First-principles data

- Cu2C3S3 (space group P-1, no. 2), platinum substitutional on copper (Pt_Cu) (site 3 of 3), 1 in 8: DFT-PBEsol N(E) within ~0.4 eV of EF 0.244 states/eV per atom
- Mg5In (space group C2/m), Al substituting for Mg (site 3 of 3), 1 in 45: DFT-HSE06 N(E) within ~0.4 eV of EF 0.343 states/eV per atom
- L12 TaCo3 (space group Pm-3m), Sb substituting for Co, 1 in 24: vdW-DF-cx N(E) within ~0.4 eV of EF 0.927 states/eV per atom
- Ti3Co2Ru2Al (space group C2/m, no. 12): DFT-PBEsol N(E) within ~0.4 eV of EF 0.622 states/eV per atom, spin polarization ratio near the Fermi energy 22.54 %, largest local spin magnetic moment μ_spin 0.461 μB, Ti3Ru4Al–Ti3Co4Al mixing energy (I4/mmm endmembers as reference) 4.869 meV/atom
- Ti5VN3 (space group Cmmm, no. 65), oxygen substitutional on nitrogen (O_N) (site 4 of 4), 1 in 12: DFT-PBEsol N(E) within ~0.4 eV of EF 0.548 states/eV per atom
- Y2NiGe3 (space group P6/mmm, no. 191): SOGGA N(E) within ~0.4 eV of EF 0.386 states/eV per atom
- Ba2SrMnO6 (space group Fm-3m, no. 225): OFR2 N(E) within ~0.4 eV of EF 0.774 states/eV per atom, spin polarization ratio near the Fermi energy 60.64 %, largest local spin magnetic moment μ_spin 1.502 μB
- fluorite-type PtAl2 (space group Fm-3m), Sb substituting for Al, 1 in 16: DFT-r2SCAN N(E) within ~0.4 eV of EF 0.370 states/eV per atom
- NbNiSi (space group Imma, no. 74): DFT-PBEsol N(E) within ~0.4 eV of EF 0.648 states/eV per atom
- SnGe5 (space group P1, no. 1), neutral germanium vacancy (V_Ge) (site 5 of 10), 36-atom cell: DFT-PBEsol N(E) within ~0.4 eV of EF 0.228 states/eV per atom
- GeSi3C (space group Cm, no. 8), neutral germanium vacancy (V_Ge) (next to 3 C and 1 Si), 40-atom cell: DFT-HSE06 N(E) within ~0.4 eV of EF 0.128 states/eV per atom
- Ba2Pd6SiAs (space group R-3m, no. 166): DFT-HSE06 N(E) within ~0.4 eV of EF 0.302 states/eV per atom
- La2Cu2O5 (space group Pbam, no. 55), calcium substitutional on lanthanum (Ca_La), 1 in 8: AM05 N(E) within ~0.4 eV of EF 0.241 states/eV per atom
- MgZrRh (space group Pnma): DFT-r2SCAN N(E) within ~0.4 eV of EF 0.593 states/eV per atom
- Zr6Ti3VAg2 (space group I4mm, no. 107): DFT (LDA) N(E) within ~0.4 eV of EF 1.212 states/eV per atom, largest local spin magnetic moment μ_spin 0.000 μB
- Mg4IrNiIn2 (space group P-6m2), Ag substituting for Mg (next to 3 In, 3 Ir, 4 Mg and 1 Ni), 1 in 16: DFT-PBEsol N(E) within ~0.4 eV of EF 0.462 states/eV per atom
- GdMn4Cu3O12 (space group Im-3, no. 204), neutral antisite gadolinium on the copper sublattice (Gd_Cu), 40-atom cell: DFT-PBEsol N(E) within ~0.4 eV of EF 0.355 states/eV per atom, spin polarization ratio near the Fermi energy 11.34 %, total spin magnetic moment of the cell 40.1 μB, largest local spin magnetic moment μ_spin 6.896 μB
- Ti5Ga11 (space group P4mm), Cd substituting for Ga (site 7 of 7), 4.55% Cd: DFT-HSE06 N(E) within ~0.4 eV of EF 0.283 states/eV per atom
- Cu3PS4 (space group P-43m, no. 215), neutral interstitial sulfur (S_i), 32-atom cell: BEEF-vdW N(E) within ~0.4 eV of EF 0.389 states/eV per atom
- Zr2TaNbN4 (space group P3m1, no. 156): DFT-PBEsol N(E) within ~0.4 eV of EF 0.307 states/eV per atom
- Ni2Sn3 (space group P63/mmc, no. 194), neutral tin vacancy (V_Sn) (10-fold site), 30-atom cell: rMS-RPBEl N(E) within ~0.4 eV of EF 0.430 states/eV per atom
- Ti2AlN (space group R3m): DFT-HSE06 N(E) within ~0.4 eV of EF 0.339 states/eV per atom
- Ba2GaSi3 (space group Fmmm, no. 69): DFT-r2SCAN N(E) within ~0.4 eV of EF 0.453 states/eV per atom
- Hf5Zr3N8 (space group P2/m, no. 10): DFT-r2SCAN N(E) within ~0.4 eV of EF 0.281 states/eV per atom
- IrPd3In4 (space group P4/mmm, no. 123), neutral antisite palladium on the indium sublattice (Pd_In) (next to 6 In, 4 Ir and 4 Pd), 32-atom cell: DFT-PBEsol N(E) within ~0.4 eV of EF 0.378 states/eV per atom
- Mg9LaRh3 (space group P-1, no. 2), neutral antisite rhodium on the magnesium sublattice (Rh_Mg) (next to 8 Mg and 2 Rh), 26-atom cell: rev-vdW-DF2 N(E) within ~0.4 eV of EF 0.664 states/eV per atom
- Ca2Cu4PtGe3 (space group P-4m2, no. 115): DFT-HSE06 N(E) within ~0.4 eV of EF 0.302 states/eV per atom
- Ti5Mo3N4 (space group Pmm2, no. 25), neutral nitrogen vacancy (V_N) (next to 5 Mo and 1 Ti), 24-atom cell: GAM N(E) within ~0.4 eV of EF 0.673 states/eV per atom
- La2MnAuN (space group P4/mmm), Co substituting for Mn, 25% Co: optB88-vdW (remark: doubtful) N(E) within ~0.4 eV of EF 0.885 states/eV per atom, spin polarization ratio near the Fermi energy -15.18 %, total spin magnetic moment of the cell 4.41 μB, largest local spin magnetic moment μ_spin 2.494 μB
- Pt12AuSb3 (space group P4/mmm, no. 123), iron substitutional on platinum (Fe_Pt) (site 1 of 5), 1 in 24: r2SCAN+rVV10 N(E) within ~0.4 eV of EF 0.478 states/eV per atom, spin polarization ratio near the Fermi energy -8.29 %, total spin magnetic moment of the cell 3.61 μB, largest local spin magnetic moment μ_spin 3.527 μB
- Ge3Bi2Te6 (space group P1), Sb substituting for Ge (site 3 of 3), 1 in 9: v2-sregTM (remark: doubtful) N(E) within ~0.4 eV of EF 0.409 states/eV per atom
- ZrTe (space group P-6m2), Se substituting for Te, 1 in 18: DFT-HSE06 N(E) within ~0.4 eV of EF 0.144 states/eV per atom